{"formula": "oxygen interstitial in a TaN(001)/amorphous HfO₂/TaN(001) sandwich with 4.8 additional oxygen atoms per nm²", "case": "3.2 angstrom beneath interface no. 1 within the electrode, 8.0×10¹³ per square centimetre", "xc": "hybrid DFT (HSE06)", "remark": "one site in one model", "Bader effective charge of the O atom (negative = electrons gained) [e]": -1.30}